Computed values

According to r2SCAN+D4, I5Ir3Se2 (P-1) has a formation energy from the elements of -0.2 eV/atom. According to r2SCAN+rVV10, AsCsCu2 (Fd-3m) has a density of 4.12 g/cc, an energy above the convex hull of competing phases of 272 meV per atom and an atomization energy per atom of 3.06 eV/atom. According to DFT-r2SCAN, the (110) surface of Cu2HfSc (Fm-3m) has a surface energy of 1.6 J m-2. According to DFT-HSE06, K3Au3Sb2 (R-3m) has a calculated direct gap E_g^dir of 1.56 eV, a density of 6.28 g/cc and an energy above the convex hull of competing phases of -78 meV per atom. At the DFT-PBE level, AlTe2Zr2 (I4/mmm) shows a volume of 24 A^3/atom. At the DFT-r2SCAN level, Hf3Os9Sc4 (Pm-3m) shows a magnetic moment per atom of 0.0 μB/atom. According to DFT (LDA), Ba2Hg3I2O4 (C2/m) has a volume of 23 A^3/atom. According to DFT-r2SCAN, AlCrS4V (Imma) has a magnetic moment per atom of 0.0 μB/atom. According to r2SCAN+U, La2NiO5Zn (Ima2) has an energy above the convex hull of competing phases of 21 meV per atom. According to DFT-r2SCAN, Cr3Li2O8Ru (R3m) has a magnetic moment per atom of 0.0 μB/atom. According to DD-r2SCANH with spin-orbit coupling, chalcopyrite copper thiogallate (I-42d) has a calculated band gap of 2.3 eV. Experimentally, CuGaS2 (I-42d) has a band gap of 2.53 eV. According to a learned potential, harmonic, on a structure that the potential relaxed and DFT didn't, Al2Cr4Cs3F21 (C2221) has a wavenumber of the lowest-lying q = 0 optical phonon computed with an ML potential (negative for an unstable mode) of 37 1/cm, an ω_max(Γ) (MLIP, no LO-TO splitting) of 692 1/cm, a minimum phonon frequency over cell-doubling q-points with a machine-learned interatomic potential (negative values denote imaginary frequencies) of -51 1/cm, a MLIP minimum phonon frequency ω_min (negative if imaginary, otherwise 0) of -51 1/cm and an upper limit of the phonon spectrum predicted by an ML potential of 714 1/cm. According to GW (G0W0 from r2SCAN), Ba2LuNbO6 (I4/m) has a calculated band gap of 4.9 eV. At the r2SCAN+rVV10 level, ordered Ba0.5Sr0.5I2 (Pmc21) shows a formation energy from the elements of -2.0 eV/atom. According to PBEsol+DMFT at 600 K with a fixed double counting, NiSr (P63/mmc) (double counting: fixed, kelvin: 600) has a magnetic-ion share of the DMFT DOS at the gap edge where that share is smaller (0 if gapless or if a wide band sets the gap) of 0.0 %. At the DFT-r2SCAN level, cubic perovskite thallium manganese trifluoride shows a calculated band gap of 2.6 eV. According to DFT-r2SCAN, Pt4Rh4Sb (Cmmm) has a compression modulus of 224 GPa. At the DFT-r2SCAN level, Ba3Er4O9 (R32) shows a formation energy from the elements of -3.5 eV/atom. According to DFT-PBE, CuO2Pd (Pmmm) has a density of 6.94 g/cc, an energy above the convex hull of competing phases of 27 meV per atom, an atomization energy per atom of 3.88 eV/atom and a DOS at E_F of 0.57 per eV per atom. According to r2SCAN+rVV10, CsO2Sb (C2/c) has a formation energy from the elements of -1.7 eV/atom. According to HSE06+D3, PtSe4Ti (P2/m) has a magnetic moment per atom of 0.0 μB/atom. At the PBE+U level, MnO3Tc (R3c) shows a density of 5.90 g/cc. At the DFT-r2SCAN level, Ba3Pb4Te7 (R3) shows an optical dielectric constant calculated with r2SCAN of 10.58. At the r2SCAN+rVV10 level, CuLuP2Se6 (P-31c) shows a formation energy from the elements of -0.6 eV/atom. At the DFT-r2SCAN level, BC2LuMg (P4/nmm) shows a volume of 14 A^3/atom. At the r2SCAN+rVV10 level, Hf3GeN (Cmcm) shows a formation energy from the elements of -1.3 eV/atom. According to DFT-r2SCAN, Ca2PaSi6 (R3m) has a volume of 21 A^3/atom. At the DFT-PBE level, La4Rh3Te4 (Imm2) shows a density of 7.74 g/cc, an energy above the convex hull of competing phases of 19 meV per atom, an atomization energy per atom of 5.18 eV/atom and a DOS at E_F of 0.87 per eV per atom. At the DFT-r2SCAN level, CaO6SbV (P3) shows a modulus of rigidity of 50 GPa and an elastic modulus of 130 GPa. At the r2SCAN+rVV10 level, Br3I3MoRb3 (R3c) shows a volume of 39 A^3/atom. According to r2SCAN+rVV10, NaCu3Te2 (R-3m) has a magnetic moment per atom of 0.0 μB/atom. At the DFT-r2SCAN level, EuYbPCl (R-3m) (remark: the magnetic order is undecided) shows a largest atom-resolved magnetic moment of 6.78 μB, a magnetisation μ_0M of 0.00 T, a magnitude of the spin polarization at the Fermi level of 0.0 % and an energy change from FM to the most stable non-FM ordering of -1 meV per magnetic atom.